Computed values

At the r2SCAN+SOC level, SrCa3N4H2 (#1) (remark: doubtful: it includes the strain energy of another functional's geometry) shows a mixing energy relative to Sr2N2H and Ca2N2H in the C2/c structure of 5.747 meV atom⁻¹. At the r2SCAN+SOC level, Sr3CaN4H2 (#1) (remark: doubtful: it includes the strain energy of another functional's geometry) shows a mixing energy relative to Sr2N2H and Ca2N2H in the C2/c structure of 6.262 meV atom⁻¹.